Simulation summary

r2SCAN meta-GGA run on Mg17IrAl11 (Cm, #8) finished: computed SOC-corrected band gap = 0.00 eV
r²SCAN+rVV10 run on CsHI (Immm, #71) finished: density of states effective mass for electrons = 0.95 m0, N_c at 300 K = 2.3e+19 cm^-3, energy distance from the lowest conduction band to the next = 0.23 eV, m_h* = 3.3 m0, hole density-of-states effective mass = 4.2 m0, valence-band effective DOS at 300 K = 2.2e+20 cm^-3